Calculated properties

Task: estimate the DD-PBE0 on HSE06 geometries result for Cd replacing Ga neighboring Zn replacing Ga in hexagonal gallium mononitride (charge 0, spin 1, about C1 symmetry, nucleus: Ga with 4 N at 1.94 to 1.95 Å, 4.77 Å from the atom with the most spin).
Answer: e²qQ/h for ⁶⁹Ga 10.1 MHz and net unpaired spin inside the atomic Voronoi polyhedron -0.005 electrons